First-principles data

Q: What does SevenNet-l3i5 (machine-learned potential) give for a neutral O vacancy (next to 1 Cu and 3 In) in rhombohedral CuInAlO4 [R3m] (supercell size: 28 atoms, reference: pure elements)?
A: The E_form is 3.18 eV.